DFT results

Task: estimate the SCAN result for KAl2TaO6 [R-3] (remark: doubtful).
Answer: m<sub>h</sub>* (harmonic average over directions) 1.983 m_0

Task: estimate the PBEsol result for LiMgFeO<sub>3</sub> [No. 44] (remark: doubtful: it relaxed to a cell whose proportions differ from the given one's by over 8%).
Answer: m<sub>h</sub>* (harmonic average over directions) 1.539 m_0 and maximum spin magnetic moment on a single atom 3.807 Bohr magnetons

Task: estimate the PBEsol result for Ge<sub>2</sub>PN<sub>3</sub> [No. 4].
Answer: m<sub>h</sub>* (harmonic average over directions) 0.525 m_0 and median energy of optical excitations 4.088 eV

Q: What does PBEsol give for MgHgCdS<sub>3</sub> [No. 156]?
A: The m<sub>h</sub>* (harmonic average over directions) is 0.323 m_0, the Hill shear modulus is 16.85 GPa, the Hill-averaged Young's modulus is 46.21 GPa, the second-order elastic constant C<sub>11</sub> is 84.78 GPa and the second-order elastic constant C<sub>12</sub> is 52.74 GPa.

Task: estimate the r²SCAN+rVV10 result for C<sub>2</sub>H<sub>8</sub>FN<sub>4</sub>O<sub>4</sub>P [No. 9] (remark: doubtful).
Answer: m<sub>h</sub>* (harmonic average over directions) 8.947 m_0

Q: What does r2SCAN give for Ba<sub>4</sub>Zr<sub>3</sub>TiO<sub>12</sub> [No. 123] (pressurized to 2 GPa) (remark: doubtful)?
A: The m<sub>h</sub>* (harmonic average over directions) is 1.463 m_0.

Task: estimate the WC result for KLaI4 [P4/mmm].
Answer: m<sub>h</sub>* (harmonic average over directions) 0.674 m_0

Task: estimate the PBEsol result for Ca<sub>3</sub>AsBrCl<sub>2</sub> [No. 123].
Answer: m<sub>h</sub>* (harmonic average over directions) 0.371 m_0, Hill shear modulus 26.10 GPa, Hill-averaged Young's modulus 64.34 GPa, second-order elastic constant C<sub>11</sub> 93.66 GPa and second-order elastic constant C<sub>12</sub> 11.37 GPa